Task: estimate the r2SCAN+rVV10 result for tetragonal CdZnTe$_2$(001) [zincblende (100)] covered by cubic InAs(100), lattice match 4 (remark: not checked against measurements).
Answer: valence band offset of the film with respect to the substrate -0.19 eV and conduction band offset of the film with respect to the substrate -1.28 eV

Q: What does r2SCAN+rVV10 give for Fm-3m TiN(100) on Cmcm Y3Ge4(001)?
A: The work of separation (WoS) is 1.20 J/m², the minimum atom–atom distance between film and substrate is 2.43 Å and the interfacial contact potential is -0.13 eV.